DFT-HSE06 predicts that orthorhombic ClF3Nb8O28Ta4 in No. 65 has a mean atomic volume of 12 Å3/atom.
r2SCAN+rVV10 predicts that the (102) surface of Ba3CuAu2 in Pnma has a surface energy of 0.6 J/m².